| Formula | Symmetry | Case | Method | Remark | Result | expt. |
|---|---|---|---|---|---|---|
| InNbSi2(11-20) surface | R3m | 3.4 Å thick | DFT-PBEsol | - | computed band gap Eg 0.00 eV | - |
| WN (tungsten mononitride) | P63mc | O on the N site (ON), substitution level 1/18 | DFT-PBE | - | density of states N(E) averaged over approximately EF ± 0.4 eV 0.649 states/eV per atom | - |
| NiFe | - | (001) film, about 9 Å thick ({110} on the underlying cubic axes), with Ru for the outermost Fe | DFT (LDA) | - | density of states N(E) averaged over approximately EF ± 0.2 eV 1.548 states/eV per atom; spin polarization around the Fermi energy -12.60 %; maximum spin magnetic moment on a single atom 2.622 μ_B | - |
| FePtSi2 | P21 | - | DFT-PBEsol | - | cell volume per atom 12.3 Å³ per atom | - |
| TiZrPTe2 | - | neutral vacant Ti site (VTi) in a sheet, 35-atom host supercell | DFT-PBE | doubtful | work function Φ 5.14 eV | - |
| Pb3SSeTe | P3m1 | (11-20) surface, 6.4 Å film | DFT (LDA) | - | IP 4.71 eV | - |
| güggenite (MgCu2O3) | - | (010) surface, 9.5 Å thick | DFT-PBE | - | work function Φ 5.44 eV | - |
| AlN (aluminum nitride) | - | (10-10) surface, 13.5 Å thick | DFT (r2SCAN) | - | CBM depth below vacuum 2.59 eV | AlN (P63mc): electron affinity 1.9 eV |
| ordered AlSb0.5P0.5(11-20) surface | R3m | 6.2 Å thick | DFT-PBEsol | - | surface energy γ 0.72 J/m² | - |
| B1 yttrium monoselenide(001) surface | - | 11.4 Å thick | optB86b-vdW | - | density of states N(E) averaged over approximately EF ± 0.2 eV 0.509 states/eV per atom | - |
| NbMn(10-10) surface | R-3m | 4.3 Å thick | DFT-PBE | doubtful | work function Φ 3.94 eV | - |
| Ni2GaSb | Pmn21 | (100) surface, 7.3 Å film | DFT-PBEsol | - | density of states N(E) averaged over approximately EF ± 0.2 eV 0.747 states/eV per atom | - |
| B2 MgAu | Pm-3m | - | vdW-DF-cx | - | computed band gap Eg 0.00 eV | - |
| RuCo2IrSi8 | Cmmm | - | DFT-PBEsol | - | D_calc 6.434 g/cc; mean nearest-neighbour (NN) spacing 2.322 Å; a-axis length 7.547 Å; unit-cell parameter b 11.53 Å; c-axis length 3.771 Å; mean separation ⟨d⟩ between cobalt and its 8 closest neighbors 2.298 Å | - |
| ordered Cd0.5Zn0.5Se0.5Te0.5(11-20) surface | P3m1 | 4.3 Å thick | SevenNet-l3i5 (machine-learned potential) | - | surface energy γ 0.10 J/m² | - |
| Au2Cu5 | C2/m | - | EAM (force field) | doubtful: it relaxed to a cell whose proportions differ from the given one's by over 8% | B0 196 GPa | - |